DFT results

Li8In3 in R-3m by r2SCAN+rVV10 => ΔR between polarizations at 633 nm 2 points, average interband ε2 from 800 to 2500 nm 21.1, spectrally averaged (700–1350 nm) volume-normalised absorption of a small nanosphere in water 2.3 μm² per μm³, spectrally averaged (400–700 nm) volume-normalised absorption of a small nanosphere in water 36.7 μm² per μm³